Formula; System; Theory; Remark; Result
aqueous conversion of [Zn(C3H4N2)3(H2O)3]²⁺ (octahedral, singlet, ligand bound by 3 ring N, protonated at ring N ×3) to [Zn(C3H4N2)3(H2O)2]²⁺ (trigonal bipyramidal, singlet, ligand bound by 3 ring N, protonated at ring N ×3); "balanced by liquid water; ligand, in any protonation state: imidazole"; r2SCAN-D4/SMD//B3LYP-D4 with no outer waters; not checked against measurements; standard Gibbs energy change at 25 °C -12.0 kJ/mol
cubic GaP; platinum interstitial defect; DD-RSH-CAM; "a lower state may be missing; a further charge may be stable; this method missed its lab check"; lowest stable charge 0.00 e